First-principles data

r²SCAN+rVV10 gives an O atom (in a molecule with no bond to the surface; bonded to S; one of 2 alike) of intact adsorbed MeSO3H on α-cristobalite SiO2(101) with 2.4 OSiMe3 and 2.4 OH per nm² (coverage 0.61 per nm²) (remark: one of several forms of this termination) a bond length O-S of 1.43 Å and a height above the adsorbate-free surface's top heavy atom of 0.4 Å.